hybrid DFT (HSE06) predicts that beryllium incorporated on the boron sublattice in h-boron nitride (at the measured lattice, charge 0, spin 1/2, about C2v symmetry, nucleus: B with 3 N at 1.44 to 1.45 Å, 1.44 Å from the atom with the most spin, mean of 2 alike) has a CQ(¹¹B) of 3.72 MHz, a quadrupolar asymmetry parameter ηQ of 0.10, an atomic spin population (Voronoi partitioning) of -0.011 electrons, a PAW-sphere s spin population of the atom of -0.004 electrons and a net p-electron spin within the atom's projector augmented-wave sphere of -0.015 electrons.